KLiNb2O6 (R3, #146), biaxially strained by -1% in the (0001) plane
functional: HSE06@PBE
calculated band gap: 6.01 eV

CoPd (P3m1, #156), -1.2% uniaxial strain parallel to [0001]
functional: PBE
net magnetic moment: 1.09 μB/atom
experimental value: unstrained CoPd (Fm-3m): saturation moment per atom = 1.16 μB (extrapolated to 0 K and infinite field, magnetic induction)

calcite-type strontium carbonate, +3% uniaxial strain parallel to [1-100]
functional: PBEsol
remark: doubtful
hole mass (harmonic mean over directions): 2.445 m_e

In5N2As3 (R3m, #160), -0.8% uniaxial strain parallel to [0001]
functional: PBEsol
calculated band gap: 0.00 eV

body-centered cubic iridium
functional: PBEsol
remark: doubtful
net magnetic moment: 0.40 μB/atom

Ba2TiPbO6 (Amm2)
functional: PBEsol
calculated smallest direct gap: 1.338 eV

Cd2Hg2S3Se (Pmm2)
functional: PET-MAD-S 1.6+D3(BJ) (machine-learned potential)
remark: without LO-TO splitting
highest zone-center phonon frequency: 274 cm-1

Pb6OTe5 (C2/m, #12), biaxially strained by +2.4% in the (001) plane
functional: PBE
energy relative to the unstrained cell: 4.211 meV/atom
mean in-plane stress, positive in tension: 0.785 GPa